Simulation summary

HSE06 + Boltzmann transport with a constant mean free path gives rhombohedral intermetallic Sr<sub>5</sub>Al<sub>9</sub> [#166] (r2SCAN-relaxed structure) (remark: the same calculation in r2SCAN missed its lab check; so anisotropic that a polycrystal's value can lie far from the mean) an ordinary R<sub>H</sub> (B ∥ a, B → 0, 295 K) of 7.22 ×10⁻¹⁰ m³/C, an ordinary Hall coefficient R<sub>0</sub> in the low-field limit (T = 295 K, H ∥ c, negative for electrons) of 4.04 ×10⁻¹⁰ m³/C and an orientation-averaged normal Hall coefficient at 295 K (low field, negative for n-type conduction) of 6.16 ×10⁻¹⁰ m³/C.